## amorphous Ga-Zn oxide (Ga:Zn = 1:5), Zn atom (bonded to 4 O; 2.99 Å from the defect) at an O vacancy holding one H (charge +1; as H on metal; the missing O was bonded to 2 Ga and 1 Zn; nearest metals Ga at 1.7 Å, Zn at 2.0 Å, Ga at 2.9 Å, Zn at 3.1 Å and Ga at 3.4 Å)
DFT-r2SCAN results
remark: not checked against measurements; a learned potential made the glass; without the cell's charged background, about 0.2 eV higher per unit of positive charge; with the core hole its sign may differ
initial-state Zn 1s binding-energy shift (relative to its element's mean in the defect-free film): 0.56 eV
initial-state Zn 1s binding-energy shift (relative to the same atom without the defect): 0.13 eV